Within r2SCAN, from the optical spectrum, Li3MgHf12N16 in Immm is found to have a free-carrier plasma energy of 5.10 eV.
Within r2SCAN+rVV10, distorted-rutile NbO<sub>2</sub> in I4<sub>1</sub>/a is found to have a bulk elastic modulus of 243 GPa. When it is measured, the bulk modulus is 234.19 GPa (tetragonal, 296 K, isothermal, Hill average from single-crystal constants, ultrasonic pulse).
Within HSEsol, CdIn3AsSe4 in R3m is found to have a theoretical band-gap energy of 1.69 eV.
Within r2SCAN, the (11-20) facet of Ac<sub>2</sub>S<sub>3</sub> in R-3c is found to have a surface energy σ of 0.70 J/m^2.
Within r2SCAN+rVV10, CsSnBi in P3m1 is found to have a theoretical band-gap energy of 0.22 eV.
Within r2SCAN, NiP in Fm-3m is found to have a shear modulus μ of 16 GPa and an elastic modulus (E) of 44 GPa.
The (100) facet of Cs<sub>2</sub>PtTe<sub>2</sub> in Immm was studied in r2SCAN+rVV10, where its surface energy σ equals 0.45 J/m^2.
Within r2SCAN+DMFT at 600 K with no U on the anions, Cr<sub>2</sub>(SO<sub>4</sub>)<sub>3</sub> in R-3 is found to have a DMFT absorption onset (α = 5 μm⁻¹) in the insulating state of 3.6 eV, a DMFT-calculated solar absorptivity of the insulator at a film thickness of 200 nm of 2 %, an α(633 nm) from DMFT of 0.0 per μm, a reflectivity at 633 nm (DMFT) of 8 % and an E<sub>g</sub> (paramagnetic, DMFT optics) of 2.8 eV.
Mg<sub>2</sub>Ga<sub>4</sub>Al in I4/mmm was studied in r2SCAN, where its bulk elastic modulus equals 64 GPa.
Within r2SCAN, from the optical spectrum, Zn<sub>3</sub>InGe<sub>4</sub>O<sub>12</sub> in R3 is found to have a free-carrier plasma energy of 2.41 eV.
Within r2SCAN+rVV10, Ta<sub>2</sub>W<sub>3</sub>Ge<sub>2</sub>Si<sub>8</sub> in C2 is found to have a bulk elastic modulus of 208 GPa.
Within r2SCAN+rVV10, LiLa<sub>3</sub>Y<sub>3</sub>Al<sub>3</sub>Se<sub>14</sub> in P3 is found to have a volume per atom of 24.4 Å^3/atom.
NaMgN in Pnma was studied in r2SCAN, where its theoretical band-gap energy equals 1.48 eV.
The (010) facet of MgI<sub>2</sub> in Ibam was studied in r2SCAN+rVV10, where its surface energy σ equals 0.08 J/m^2.
orthorhombic BiSbSe3 in Pnma was studied in r2SCAN+rVV10, where its mass per unit volume equals 6.72 g/cc, its formation energy ΔE<sub>cp</sub> relative to the most competing phases equals 5 meV per atom and its cohesive energy equals 3.03 eV/atom.
Within r2SCAN, wurtzite-derived MgGeN<sub>2</sub> is found to have a total magnetic moment per atom of 0.00 μB per atom.
TiNiGe half-Heusler was studied in r2SCAN+rVV10, where its total magnetic moment per atom equals 0.00 μB per atom.
Within HSE06, Cs<sub>2</sub>Cd(SeO<sub>3</sub>)<sub>2</sub> in R-3m is found to have a formation energy of -1.27 eV/atom.
Within r2SCAN, LiSc<sub>2</sub>HfO<sub>2</sub>N<sub>2</sub> in Pmmm is found to have a shear modulus μ of 157 GPa and an elastic modulus (E) of 378 GPa.
RaPo in Fm-3m (temperature: 600, carriers: electrons, doping: 19) was studied in r2SCAN's bands with HSE06's correction to the gap (with spin-orbit coupling), where its bandgap calculated with spin–orbit coupling (SOC) equals 1.49 eV.
Within r2SCAN+rVV10, Be8SnTe10 in P2221 is found to have a shear modulus μ of 34 GPa and an elastic modulus (E) of 83 GPa.
In<sub>3</sub>Sn<sub>2</sub>Mo<sub>2</sub>S<sub>4</sub> in R-3m was studied in r2SCAN+rVV10, where its total magnetic moment per atom equals 0.00 μB per atom.
Within r2SCAN, CaHfO<sub>3</sub> in R-3 (temperature: 300) is found to have a κ<sub>L</sub> along c at 300 K (r2SCAN-BTE) of 8.02 W/(m K).
ZnGa<sub>2</sub>GeN<sub>4</sub> in I-42m (temperature: 300) was studied in Boltzmann equation in PET-MAD, on a structure that the potential relaxed and DFT didn't, where its mean lattice thermal conductivity κ<sub>L</sub> at 300 K (BTE, machine learning potential) equals 89.77 W/(m K), its κ<sub>ph</sub> at 300 K along the most thermally conductive direction, from the BTE using a machine learning potential (MLP) equals 89.85 W/(m K), its Boltzmann-transport lattice thermal conductivity κ<sub>l</sub> along the poorest-conducting direction at 300 K from a machine-learned force field equals 89.73 W/(m K), its highest-to-lowest directional ratio of lattice thermal conductivity κ<sub>l</sub> at 300 K obtained by solving the BTE with a machine learning potential (MLP) equals 1.00, its direction-averaged LTC in the isotopically pure limit at 300 K (MLP-based phonon BTE) equals 100.25 W/(m K) and its mode-averaged relative phonon linewidth ⟨Γ/ω⟩ (MLFF + BTE, 300 K) equals 0.40 %.